Simulation summary

Crystal	Theory	Formation energy from the elements [eV per atom]	experimental value
chalcopyrite ZnGeAs2	PBE	-0.17	formation enthalpy -73.2 kJ/mol, or -0.19 eV/atom